ScCoC₂ in No. 129 | r²SCAN | N(E) within ~0.2 eV of EF 0.135 states/eV per atom